Simulation summary

| compound | theory | remark | result |
|---|---|---|---|
| LuPd(110)/CaZn2P2(0001) junction | r2SCAN+rVV10 | this method failed a lab check: work of separation | separation work 1.80 J m-2 |
| In(101) on LaGaO3(100) (orthorhombic perovskite structure) | r2SCAN+rVV10 | this method failed a lab check: a work of adhesion's change between two substrates | ideal work of separation (W_sep) 0.86 J m-2; work of adhesion Wad (at most 2γ_metal) 0.86 J m-2 |